{"formula": "γ-MnS", "sg": "P63mc", "xc": "r²SCAN", "electrons per atom (filled shells, Mn 3d)": 5.3, "band centre from the valence band top (filled shells, Mn 3d) [eV]": -2.20, "electrons per atom (filled shells, S 3p)": 5.1, "band centre from the valence band top (filled shells, S 3p) [eV]": -2.83}
{"formula": "C₁₄H₂₆N₄O₈S", "sg": "#1", "xc": "r²SCAN+rVV10", "energy above hull [meV/atom]": 183, "cohesive energy [eV/atom]": 4.44, "density [g/cm³]": 1.47}
{"formula": "Sr₂Pt₂O₇", "sg": "#227", "xc": "r²SCAN", "colour CIELAB (L*)": 53, "colour CIELAB (a*)": 1, "colour CIELAB (b*)": -16, "colour CIELAB (C*)": 16}
{"formula": "Fe₂Am₂O₃Se₂", "sg": "#139", "xc": "r²SCAN", "magnetisation [T]": 0.31, "spin polarisation at Fermi level [%]": 100}